First-principles data

crystal  case  theory  remark  bond-averaged Cl-Y ICOHP for added Cl atoms with Y coordination number 3 [eV]  average Cl–Y ICOBI of added Cl atoms coordinated to 3 Y
surface obtained by adsorbing 4.6 HCl per nm² on the bare (111) face of bixbyite-structured Y2O3  1.94 nm² supercell  r²SCAN+rVV10  a rebuilt layer, which a real surface needn't reach; from a provisional projection  -2.22  0.32